Simulation summary

At the BEEF-vdW on rescaled rev-vdW-DF2 geometries level, outward diffusion of O at the Si-terminated Mo3Si(110) surface (the most weakly bound atom of an adsorbed layer of 10.3 O atoms/nm² (7 per cell), with the others left on the surface, from its most stable site up to 2.15 Å deep to that on the surface) (remark: not checked against measurements; metastable, as a structure with another adatom moved lies over 1 eV lower; not the effective barrier, as the route passes a lower minimum that would trap the atom) shows a saddle-point energy relative to the initial site, ZPE not included of 0.00 eV.
According to BEEF-vdW on rescaled rev-vdW-DF2 geometries, outward migration of nitrogen at the Ru(10-15) stepped surface (the most weakly bound atom of an adsorbed layer of 4.9 N atoms/nm² (5 per cell), with the others left on the surface, from its most stable site 2.15 to 4.3 Å deep to that up to 2.15 Å deep) (remark: not checked against measurements; not the effective barrier, as the route passes a lower minimum that would trap the atom) has a saddle-point energy relative to the initial site, ZPE not included of 0.99 eV.